Crystal	System	Method	Remark	Reaction enthalpy at 298 K [kJ/mol]
gas-phase oxidative addition MoCp(CO)(NO) + H2O → MoHCp(OH)(CO)(NO)	-	PW6B95-D3(BJ)//ωB97X-D3(BJ) (ωB97X-V for some structures)	the same calculation in ωB97M-V missed its lab check on transition metals' reaction enthalpies	-66.8
gas-phase ligand-exchange reaction RuOF₄ + Si₂H₆ → RuH(O)F₃ + SiH₃SiH₂F	-	r²SCAN-D4//ωB97X-D3(BJ)	not checked against measurements; a species has a lower, rearranged form	-127.4
gas-phase reaction CH3NCH2 → CH2NCH2 + H	-	rev-vdW-DF2//PBE0-D3(BJ)	not checked against measurements	359.7
gas-phase reaction Ir(iPr-amd)(C2H4)2 + NH3 → Ir(NH2)(C2H4)2 + HiPr-amd	iPr-amd: N,N'-diisopropylacetamidinato	CCSD(T)//PBE0-D3(BJ)	not checked against measurements	150.0